First-principles data

Formula, Symmetry, Functional, Debye temperature (elastic) [K]
La2PdZnO6, "R-3, no. 148", DFT (PBEsol), 380.2
RbK2I3, "P-3m1, no. 164", vdW-DF2, 128.8
CaIr3B, "Pm-3m, no. 221", DFT (PBEsol), 398.5
In5AlSb6, "Pmm2, no. 25", PET-OMAD-S (machine-learned potential), 202.4
MgAuZn2, "I4/mmm, no. 139", DFT (PBEsol), 259.4
SrSnTeO6, "P312, no. 149", DFT (PBEsol), 392.5
Al2CO, P-4m2, DFT (PBEsol), 813.3
La2Rh4ZnIn5, Cmmm, PET-OMat-S (machine-learned potential), 225.4